{"formula": "CdNb2O6", "sg": "Amm2", "xc": "PET-OMAD-S+D3(BJ) (machine-learned potential)", "bulk modulus [GPa]": 56}
{"formula": "orthorhombic GaIn4Te4Se", "sg": "Imm2", "xc": "PBEsol", "bulk modulus [GPa]": 50}
{"formula": "hexagonal CuSc3Mg3Ge2", "sg": "P-62m", "xc": "PET-OMAD-S (machine-learned potential)", "bulk modulus [GPa]": 73}
{"formula": "monoclinic ordered Rh5Si0.5Ge2.5", "sg": "Pm", "xc": "MACE-MPA-0 (machine-learned potential)", "bulk modulus [GPa]": 192}
{"formula": "tetragonal CuPdHf", "sg": "P4/mmm", "xc": "MACE-MPA-0 (machine-learned potential)", "bulk modulus [GPa]": 141}
{"formula": "tetragonal Ca3PBrCl2", "sg": "P4/mmm", "xc": "vdW-DF2", "bulk modulus [GPa]": 40}
{"formula": "hexagonal Ga2NiHf6", "sg": "P-62m", "xc": "PET-OMat-S (machine-learned potential)", "bulk modulus [GPa]": 115}
{"formula": "hexagonal Bi2GaZr3Hf3", "sg": "P-62m", "xc": "PET-OMAD-S (machine-learned potential)", "bulk modulus [GPa]": 104}
{"formula": "AlCrMgO4 spinel", "sg": "Imma", "xc": "rigid-ion Morse (force field)", "bulk modulus [GPa]": 205}
{"formula": "orthorhombic CoFeCuGe2", "sg": "Pmma", "xc": "PET-OMat-S (machine-learned potential)", "bulk modulus [GPa]": 149}
{"formula": "orthorhombic MnAg2SbSe4", "sg": "Pmn21", "xc": "MACE-MPA-0 (machine-learned potential)", "bulk modulus [GPa]": 40}
{"formula": "monoclinic ZnMgSiO4", "sg": "P2/m", "xc": "PBEsol", "bulk modulus [GPa]": 147}